Computed values

Crystal	Symmetry	System	Functional	Remark	Calculated Eg [eV]	observed
Cd2Pb2SeS3	C2	on the lattice of Cd2Hg2SeS3	HISS	-	1.31	-
ordered Sn₀.₅Si₀.₅O₂	Cmmm, No. 65	uniaxial strain ∥ [001]: +2%	RS-DDH	-	4.67	-
Cd₆Te₅Se	Cm, No. 8	-	HSE06	-	1.34	-
Fe₅Ga	C2/m, No. 12	uniaxial strain ∥ [010]: +0.8%	LDA	-	0.00	-
Ta3W6NbNi2	Immm	on the lattice of Ta3W6NbMo2	LDA	-	0.00	-
ordered Ta₀.₅Nb₀.₅	P2₁/m, No. 11	-	LDA	-	0.00	-
monoclinic Ga₂O₃	-	+3% biaxial strain parallel to (010)	r²SCAN	-	2.62	unstrained Ga2O3 (C2/m): band gap 4.8 eV
Mg2SnGeP4	I-4	-	r2SCAN+rVV10	-	1.83	-
BaSrAuSb	F-43m, No. 216	-	M06-2X	-	2.68	-
Ti	P6/mmm, No. 191	uniaxial strain ∥ [0001]: +1.5%	HSE06	-	0.00	unstrained Ti (P63/mmc): band gap 0 eV (a metal, no gap)
Nb₆VAl	Pm-3, No. 200	-	WC	-	0.00	-
ordered NaIn₀.₅Al₀.₅SeS	C2, No. 5	-	HSE06	-	3.33	-
TiPtRhZn	I-4m2	on the lattice of TiPtNiZn	r²SCAN	-	0.00	-
W₃IrPt₂	P4/mmm, No. 123	-	HSE06	-	0.00	-
Y2LaNi	P4mm	-	r²SCAN	-	0.00	-
LiMnCl₆	C2/m, No. 12	in the unit cell of LiTcCl₆	HSE06	-	0.93	-
ordered Hf₁.₅Ti₀.₅Pd	P4mm, No. 99	-	WC	-	0.00	-
Sc₅Nb₂O₁₂	C2/m, No. 12	-	HSE06	-	0.00	-
L10 NiFe	P4/mmm, No. 123	strained +2.4% in shear between [001] and [100]	HSE06	doubtful: it relaxed to a cell whose proportions differ from the given one's by over 8%	0.00	-
LaYAgZn	P4mm, No. 99	-	HSE06	-	0.00	-
NbAl	Pnma, No. 62	-	AM05	-	0.00	-
LiGaC	F-43m, No. 216	in the unit cell of LiAlC	MS2	-	1.04	-
hexagonal CdSe	-	-	HSE06	-	1.58	band gap 1.8 eV (hexagonal)
ZnN₆	P2₁/c, No. 14	(100) biaxial strain, ε∥ = +1.5%, ε⊥ = 0	HSE12s	-	5.09	-